DFT results

[ωB97M-V without VV10//ωB97X-D3(BJ)] gaseous Co(SiCl3)(CO), name: carbonyl(trichlorosilyl)cobalt: dipole moment = 6.44 D
[B2GP-PLYP-D3(BJ)//ωB97X-D3(BJ)] gaseous La(OMe), name: methoxolanthanum (remark: not checked against measurements; spin-contaminated): vertical electron affinity = 0.26 eV, adiabatic electron affinity = 0.31 eV, anion vertical detachment energy = 0.43 eV
[PBE0-D3(BJ)//ωB97X-D3(BJ)] gaseous NiO2, name: nickel dioxide (remark: the singlet is spin-contaminated, so the true gap may differ much; a ground state's spin is unsure): electronic energy of the singlet relative to the quintet = 0.30 eV
[r2SCAN+rVV10] monoclinic P21/c Hf0.5Zr0.5O2 doped with 9.38% Si on the cation sites, σ = 0, single SQS configuration, Zr15Hf14Si3O64 (remark: not checked against measurements; the monoclinic phase is strongly distorted): energy relative to the polar Pca21 phase = -46.6 meV per formula unit
[HSE] Al7BN8 (space group Cm), Zr on Al's site, an ordered alloy, on the 4b site with 4 N neighbours at a mean 1.90 Å (remark: this method missed its lab check on levels): zero phonon line (hole capture at charge 0) = 3.66 eV, relaxation energy (hole capture at charge 0) = 0.95 eV, mean phonon energy (hole capture at charge 0) = 85 meV, lower bound on the Huang Rhys factor (hole capture at charge 0) = 11.2, classical barrier to nonradiative capture (hole capture at charge 0) = 1.92 eV, emission peak if radiative (hole capture at charge 0) = 2.71 eV
[LAK on r2SCAN geometries] amorphous oxide with a metal composition of In:Ga:Zn = 3:1:1, In atom (bonded to 5 O; 3.49 Å from the defect) at an O vacancy holding one H (charge -1; as H on metal; the missing O was bonded to 2 In and 2 Zn; nearest metals Ga at 1.6 Å, In at 1.6 Å, Zn at 2.1 Å, Ga at 3.2 Å and Zn at 3.4 Å) (remark: such values missed their lab check, which had only other elements; a learned potential made the glass; it may ionize in a larger cell; metals trap two of the electrons, and in HSE06 such forms are almost never as stable as charge +1): quadrupole coupling C_Q of ¹¹⁵In = 182 MHz
[r2SCAN-D4//ωB97X-D3(BJ)] gas-phase reaction Hf(MeCp)2(CH3)2 + Si(NH2)4 → Hf(MeCp)2(CH3)(NH2) + Si(CH3)(NH2)3, second reactant: a molecular model of an amino group; surface modeled: silicon nitride (remark: not checked against measurements; another of the model's groups binds in the highest saddle, which may lie too low; part of the path wasn't followed, so the barrier may be higher): activation enthalpy at 298 K (from separated reactants, singlet path) = 94.9 kJ/mol
[rev-vdW-DF2 with HSE06 band edges] alpha-Al2O3 (space group R-3c, No. 167), Al-site Mg, chemical potentials referenced to the elemental phases (remark: not checked against measurements): formation energy with Fermi level in mid gap = 1.11 eV, most stable charge with Fermi level in mid gap = -1 e
[r²SCAN] ordered Ga0.125Al0.875N (space group Cm, No. 8), Cl interstitial, atomically ordered alloy: Bader charge of the Cl atom (defect charge +1) = -0.34 e, Bader charge of the Cl atom (defect charge -1) = -0.95 e
[r2SCAN with semicore states] amorphous oxide with a metal composition of In:Ga:Zn = 1:3:6, Zn atom (bonded to 4 O at 1.86 to 2.46 Å), quenched, defect-free, sample ID 4 (remark: such values missed their lab check; a learned potential made the glass): quadrupole coupling C_Q of ⁶⁷Zn = -41.2 MHz
[r2SCAN+rVV10 on rescaled r2SCAN geometries] Rh (space group Fm-3m), interstitial Br, under 1 bar each of HBr and H2, if no compound forms (remark: not checked against measurements; the small cell strains the interstitial, raising its energy): log10 of the solubility in Br atoms per host atom (100 °C) = -108.9, log10 of the solubility in Br atoms per host atom (400 °C) = -63.0, log10 of the solubility in Br atoms per host atom (800 °C) = -41.6
[PBEsol ΔSCF on r2SCAN+rVV10 geometries] (2×2) phase of fcc-site O on Ir(111) at 1/4 ML coverage, C atom (in C10H28N5Ta; bonded to N, and to 3 Ir of the surface) of reacted Ta(NMe2)5 (split into C10H28N5Ta (on Ir and O) and 2 × H (on Ir)), adsorbate coverage of 0.98 per nm² (remark: not checked against measurements; other products may be lower): core-level C 1s binding-energy shift (relative to C bonded to 3 H and N in gaseous Ta(NMe2)5, after adding the adsorbate-free surface's work function) = 0.02 eV